Calculated properties

crystal	case	method	remark	change in E_ads with respect to the pristine surface (positive = less strongly bound) [eV]
RhH(CO)4(ads) on H-precovered Rh(111) with an H areal density of 9.9 × 10^14 cm⁻²	cell cross-section 1.01 nm^2	RPBE//rev-vdW-DF2	the same calculation in rev-vdW-DF2 missed its lab check on clean surfaces; an adsorbed state may be short-lived; it may split as it lands; a bond is so stretched that an adsorbate may be little more than its pieces	0.39
atomic I adsorbed on Ru(0001) precovered with 2.5 acac per nm²	1.59 nm² cell, acac: acetylacetonate	RPBE//rev-vdW-DF2	the same calculation in rev-vdW-DF2 missed its lab check on clean surfaces; the clean surface's cell may differ in width	0.17